At the MACE-MPA-0 (machine-learned potential) level, a neutral Sc antisite on the Ba site in orthorhombic Ba2ScTaO6 (space group Amm2, no. 38) (30-atom supercell, referenced to the pure elements) shows an E_f of -0.01 eV.

According to r2SCAN, monoclinic CuAl2Se3I (space group Cm, no. 8) has a harmonic mean of the directional hole effective masses of 1.097 m_e.